Calculated properties

Within r²SCAN, the point defect Pt_{Pd} (site 2 of 4) in tetragonal Pd₉Ni₂Te [#123] (1 out of 18) (remark: doubtful: the cells may be in different spin or electronic states, so their differences needn't come from the stated change) is found to have a lattice parameter a of 3.920 Å, a c of 11.71 Å, an average distance from the dopant site to its 12 nearest neighbors of 2.717 Å and a lattice volume change on a per-atom basis of 0.639 %.